## In4Se3S [R3m], Sn incorporated on the In sublattice (site 1 of 4), substitution level 1/16
r2SCAN+rVV10 results
remark: doubtful: the moment doesn't fit the electron count, so bands are partly filled on this k-mesh
net magnetic moment of the simulation cell (spin only): 0.678 Bohr magnetons
highest spin magnetic moment among all atomic sites: 0.097 Bohr magnetons

## Ag2Cr2SiS6 [C2/m], P substituting for S (3-fold site), 1 in 18
r2SCAN+rVV10 results
remark: not the ground state
net magnetic moment of the simulation cell (spin only): 17 Bohr magnetons
highest spin magnetic moment among all atomic sites: 2.845 Bohr magnetons

## InAs, Nb incorporated on the In sublattice, 6.25% Nb doping
r2SCAN results
net magnetic moment of the simulation cell (spin only): 1.926 Bohr magnetons
highest spin magnetic moment among all atomic sites: 1.241 Bohr magnetons

## CuGaW2O8 [C2/c], F substituting for O (next to 1 Cu and 2 W), 1 in 32
r2SCAN results
net magnetic moment of the simulation cell (spin only): 1 Bohr magnetons
highest spin magnetic moment among all atomic sites: 0.387 Bohr magnetons

## Al2BiSbO8 [Cmmm], Hg incorporated on the Al sublattice, substitution level 1/4
LDA results
remark: doubtful
net magnetic moment of the simulation cell (spin only): 0.000 Bohr magnetons
highest spin magnetic moment among all atomic sites: 0.000 Bohr magnetons

## RbMnI3 [P-1], neutral Li in an interstitial position, calculated in a cell of 30 atoms
PBEsol results
remark: doubtful
net magnetic moment of the simulation cell (spin only): 0.483 Bohr magnetons
highest spin magnetic moment among all atomic sites: 4.208 Bohr magnetons

## InGa2Al4N7 [R3m], C incorporated on the N sublattice (site 5 of 7), substitution level 1/21
PBEsol results
remark: doubtful: the moment doesn't fit the electron count, so bands are partly filled on this k-mesh
net magnetic moment of the simulation cell (spin only): 0.750 Bohr magnetons
highest spin magnetic moment among all atomic sites: 0.259 Bohr magnetons

## epsilon-InSe, Mo incorporated on the Se sublattice (site 1 of 2), substitution level 1/16
TASK results
net magnetic moment of the simulation cell (spin only): 4 Bohr magnetons
highest spin magnetic moment among all atomic sites: 3.433 Bohr magnetons

## YGaAl6N8 [P-42m], neutral Cu in an interstitial position, calculated in a cell of 32 atoms
r2SCAN results
remark: doubtful
net magnetic moment of the simulation cell (spin only): 0.259 Bohr magnetons
highest spin magnetic moment among all atomic sites: 0.009 Bohr magnetons

## AlB2As3 [P3m1], Si substituting for As (next to 3 Al and 1 B), 1 in 27
LDA results
remark: doubtful
net magnetic moment of the simulation cell (spin only): 0.004 Bohr magnetons
highest spin magnetic moment among all atomic sites: 0.000 Bohr magnetons

## triclinic BiTaO4, Cd incorporated on the Bi sublattice (site 1 of 2), substitution level 1/4
WC results
remark: doubtful: the moment doesn't fit the electron count, so bands are partly filled on this k-mesh
net magnetic moment of the simulation cell (spin only): 0.876 Bohr magnetons
highest spin magnetic moment among all atomic sites: 0.161 Bohr magnetons

## In2Te5 [P1], C incorporated on the In sublattice (site 2 of 2), substitution level 1/8
SOGGA results
remark: doubtful
net magnetic moment of the simulation cell (spin only): 0.338 Bohr magnetons
highest spin magnetic moment among all atomic sites: 0.039 Bohr magnetons